DFT results

When the recoil ejection of HfF from the surface of reconstructed clean m-HfO2(001) surface, subsequently with O exchanged for 2 F (11.4 per nm²) (kick along the outward normal to the group HfF as a whole with ligands that it shared with its neighbours, which has 3 Hf-O, 3 Hf-F and 1 F-Hf bonds to the surface and whose Hf lies 1.41 Å below the highest atom, 1.06 nm² cell at 0 K, one trajectory after a recoil of 22.13 eV, the departing fragment being the kicked atoms with any ligands that hung on them, less any that have broken away) is calculated with r²SCAN molecular dynamics (remark: may be off, as the trajectory didn't conserve energy well), the force pulling the departing fragment back (at 117.57 fs) is 1.50 eV/Å, the force pulling the departing fragment back (at 142.71 fs) is -0.41 eV/Å, the force pulling the departing fragment back (at 169.12 fs) is 4.41 eV/Å, the force pulling the departing fragment back (at 202.34 fs) is 2.59 eV/Å, the force pulling the departing fragment back (at 242 fs) is -2.34 eV/Å and the force pulling the departing fragment back (at 278.97 fs) is -0.61 eV/Å.